Compound, Case, Functional, Remark, "200 °C forward rate constant per site at unit coverages, log10(k/s⁻¹)", "300 °C forward rate constant per site at unit coverages, log10(k/s⁻¹)", "400 °C forward rate constant per site at unit coverages, log10(k/s⁻¹)", "Common logarithm of the rate constant of the back reaction in s⁻¹ per site, at 300 °C and unit coverages"
the reaction Me-amd* + O* → CH3NC(CH2)NCH3* + OH* on Ru(10-11), "Me-amd: N,N'-dimethylacetamidinate", harmonic transition-state theory on optB88-vdW//rev-vdW-DF2, "the same calculation in rev-vdW-DF2 missed its lab check on barriers; the barrier may be too low, as DFT didn't follow the whole path", 0.0, 2.2, 3.7, 6.1
reaction Mo(N(CH3)2)4* + H* → Mo(N(CH3)2)3* + HN(CH3)2* on Mo(110), -, harmonic transition-state theory on rev-vdW-DF2, this method missed its lab check on barriers, -1.6, 1.0, 2.8, -6.2